Crystal  Case  Functional  Result
gaseous IrCl(CO)  name: carbonylchloroiridium  ωB97M-V//ωB97X-D3(BJ)  Cl 3p contribution to the hole orbital after ionisation without geometry relaxation 50 %; Ir 5d contribution to the hole orbital after ionisation without geometry relaxation 38 %; O 2p contribution to the hole orbital after ionisation without geometry relaxation 6 %; C 2p contribution to the hole orbital after ionisation without geometry relaxation 5 %; RMS radius of the vertically ionized orbital 1.9 Å
gaseous BF2Cl  name: chlorodifluoroborane  ωB97M-V//ωB97X-D3(BJ)  Cl 3p contribution to the hole orbital after ionisation without geometry relaxation 90 %; F 2p contribution to the hole orbital after ionisation without geometry relaxation 7 %; RMS radius of the vertically ionized orbital 1.3 Å
gaseous CuCl(OH2)  name: aquachlorocopper  ωB97M-V//ωB97X-D3(BJ)  Cl 3p contribution to the hole orbital after ionisation without geometry relaxation 56 %; Cu 3d contribution to the hole orbital after ionisation without geometry relaxation 42 %; RMS radius of the vertically ionized orbital 1.5 Å
gaseous GaCl3(CO)  name: carbonyltrichlorogallium  ωB97M-V//ωB97X-D3(BJ)  Cl 3p contribution to the hole orbital after ionisation without geometry relaxation 100 %; RMS radius of the vertically ionized orbital 2.4 Å
gaseous CH2FCl  name: chlorofluoromethane  ωB97M-V//ωB97X-D3(BJ)  Cl 3p contribution to the hole orbital after ionisation without geometry relaxation 81 %; H 1s contribution to the hole orbital after ionisation without geometry relaxation 10 %; RMS radius of the vertically ionized orbital 1.4 Å
gaseous GeCl4(NHMe2)  name: tetrachloro(dimethylamine)germanium  ωB97M-V//ωB97X-D3(BJ)  Cl 3p contribution to the hole orbital after ionisation without geometry relaxation 99 %; RMS radius of the vertically ionized orbital 1.9 Å
gaseous Zn(SiCl3)Cl  name: chloro(trichlorosilyl)zinc  ωB97M-V//ωB97X-D3(BJ)  Cl 3p contribution to the hole orbital after ionisation without geometry relaxation 58 %; Si 3p contribution to the hole orbital after ionisation without geometry relaxation 15 %; Zn 4s contribution to the hole orbital after ionisation without geometry relaxation 11 %; Si 3s contribution to the hole orbital after ionisation without geometry relaxation 8 %; portion of the vertically ionised orbital falling outside the shells occupied in the free atoms 8 %; RMS radius of the vertically ionized orbital 2.3 Å
gaseous AgCl(C2H4)  name: chloro(ethylene)silver  ωB97M-V//ωB97X-D3(BJ)  Cl 3p contribution to the hole orbital after ionisation without geometry relaxation 91 %; Ag 4d contribution to the hole orbital after ionisation without geometry relaxation 8 %; RMS radius of the vertically ionized orbital 1.4 Å